rearranged form of amorphous Al2O3 with OH, then modified (OH replaced by F: 3.6 per nm²), recoil ejection of AlF from the surface, kick along the outward normal to the group AlF as a whole with ligands that it shared with its neighbours, which has 4 Al-O and 1 F-Al bonds to the surface and whose Al lies 2.39 Å below the highest atom, 1.11 nm² cell at 0 K
functional: r2SCAN molecular dynamics
remark: not checked against measurements; a learned potential made the glass
outward kinetic energy left to the AlF once it has escaped (estimated after a recoil of 28.56 eV): 3.48 eV
outward kinetic energy left to the AlF once it has escaped (estimated after a recoil of 30.56 eV): 7.18 eV